Calculations on an NbOI2-type monolayer of NbOFCl (Cl and F on alternate bridges, with the metals paired across Cl) (relaxed from a polar start) with PBEsol with spin-orbit coupling (remark: not checked against measurements; another form is lower than the polar one) yield a valence band maximum relative to the vacuum above (at X) of -5.632 eV and a conduction band minimum relative to the vacuum above (at Y) of -5.037 eV.

Calculations on a bilayer of MoSiGeN4 (N-Ge-N-Mo-N-Si-N from the bottom) on WSi2N4 in AbBcBbA BaAcAaB stacking (site letters run upward, cations lowercase and anions uppercase, layers constrained to equal in-plane lattice constants) with HSE06 on r2SCAN+rVV10 geometries (remark: not checked against measurements) yield a valence band maximum relative to the vacuum above (at Γ) of -4.809 eV, a share of the valence band maximum on layer 1 from the bottom of 99 %, a share of the valence band maximum on layer 2 from the bottom of 1 %, a conduction band minimum relative to the vacuum above (at K) of -3.635 eV, a share of the conduction band minimum on layer 1 from the bottom of 0.00 % and a share of the conduction band minimum on layer 2 from the bottom of 100 %.

Calculations on a bilayer of α-In2Se3-type In2Te3 (fourfold side down) on α-In2Se3-type In2Te3 (fourfold side up) in AcBbA BaAcB stacking (stacking order: bottom → top, anions: uppercase) with HSE06 on r2SCAN+rVV10 geometries (remark: not checked against measurements) yield a valence band maximum relative to the vacuum above (at 0.29 of the way from Γ to M) of -5.967 eV, a share of the valence band maximum on layer 1 from the bottom of 50 %, a share of the valence band maximum on layer 2 from the bottom of 50 %, a conduction band minimum relative to the vacuum above (at Γ) of -4.906 eV, a share of the conduction band minimum on layer 1 from the bottom of 50 % and a share of the conduction band minimum on layer 2 from the bottom of 50 %.

With optB86b-vdW, we obtain for a bilayer of GaSe-type Ga2SeTe (Te-Ga-Ga-Se from the bottom) on SnSe2 in AbC BccB stacking (site letters run upward, cations lowercase and anions uppercase, layers constrained to equal in-plane lattice constants) (remark: not checked against measurements; rough, as the gap is nearly or fully closed) a valence band maximum relative to the vacuum above of -5.369 eV and a conduction band minimum relative to the vacuum above of -5.400 eV.

Calculations on a 6-layer stack of MoS₂ in AbA BcB CaC AbA CaC BcB stacking (stacking order: bottom → top, anions: uppercase) with optB86b-vdW (remark: not checked against measurements) yield a valence band maximum relative to the vacuum above of -5.413 eV and a conduction band minimum relative to the vacuum above of -4.485 eV.

Calculations on a PtSSe (Se-Pt-S from the bottom) on ZrS₂ bilayer in AbC BcA stacking (site letters run upward, cations lowercase and anions uppercase, layers constrained to equal in-plane lattice constants) with rev-vdW-DF2 (remark: not checked against measurements) yield a valence band maximum relative to the vacuum above of -6.560 eV and a conduction band minimum relative to the vacuum above of -6.127 eV.

Calculations on a parallel bilayer of CdI2-type ZnCl2 on GaS in AbbA BcA stacking (site letters run upward, cations lowercase and anions uppercase, layers constrained to equal in-plane lattice constants) with r2SCAN+rVV10 (remark: not checked against measurements) yield a valence band maximum relative to the vacuum above (at 0.27 of the way from Γ to K) of -6.415 eV, a share of the valence band maximum on layer 1 from the bottom of 97 %, a share of the valence band maximum on layer 2 from the bottom of 3 %, a conduction band minimum relative to the vacuum above (at M) of -3.636 eV, a share of the conduction band minimum on layer 1 from the bottom of 96 % and a share of the conduction band minimum on layer 2 from the bottom of 4 %.

Calculations on a bilayer of GaSe-type GaInSe2 (Se-Ga-In-Se from the bottom) in AbbA CbbC stacking (stacking order: bottom → top, anions: uppercase) with optB86b-vdW (remark: not checked against measurements) yield a valence band maximum relative to the vacuum above of -5.921 eV and a conduction band minimum relative to the vacuum above of -4.942 eV.